Formula; Symmetry; Case; Functional; ΔEf [eV per atom]
Zr15Zn2AlSb2; #166; -; r²SCAN+rVV10; -0.3
Li2Al2TiSi3O12; #1; -; r2SCAN; -3.0
Rb2K2PdTe2Cl2; #65; -; r²SCAN+rVV10; -1.5
OsSbTe; #14; -; r²SCAN+rVV10; -0.1
TaSeS; #62; spin-unpolarized; r²SCAN+rVV10; -1.1
Pt7Sb; #225; -; r²SCAN+rVV10; -0.1
Th2ZrN4; #55; -; r2SCAN; -1.8
SrCe2O4; I-42d; -; r2SCAN; -3.4